Simulation summary

r2SCAN+rVV10 gives ordered Cd0.5Hg0.5I2 (space group P-4m2) an effective mass of electrons of 0.25 m_e.
DFT (PBEsol) predicts that PbTa2O6 (lead metatantalate) (space group Pnma) has an effective mass of electrons of 1.08 m_e.
DFT (PBEsol) gives Na5F3Cl2 (space group R-3m) (at 3 GPa) an effective mass of electrons of 0.51 m_e.
DFT (PBE) gives Pb3ZrTi2O9 (space group P4/mmm) an effective mass of electrons of 0.77 m_e.
TPSS predicts that SnGe2O6 (space group C2) has an effective mass of electrons of 0.42 m_e.
DFT (PBEsol) gives Ga2AlP2As (space group P3m1) an effective mass of electrons of 0.15 m_e.
DFT-LDA predicts that ordered MgSi0.5Ge0.5O3 (space group Cm) (+2.25% shear strain between [010] and [100]) has an effective mass of electrons of 0.37 m_e.
r2SCAN+rVV10 gives Y3BiO4Se2 (space group Amm2) (-1% biaxial strain in the (010) plane) an effective mass of electrons of 0.89 m_e.